Calculated properties

Compound, System, Functional, Remark, Bond length N-Si [Å], Bond length N-Al (to the adsorbate) [Å]
β-Si3N4(0001) slab terminated by 6.0 NH2 and 6.0 NH per square nanometer of surface, "surface N atom (bonded to 2 Si, and to Al of the adsorbate; 1.5 Å below the adsorbate-free surface's top heavy atom) beside the adsorbed product of the step N-H* + AlMe2Cl → N-AlMeCl* + CH4, adsorbed at an areal density of 0.67/nm²", r²SCAN+rVV10, the product may have lower forms, 1.70, 1.86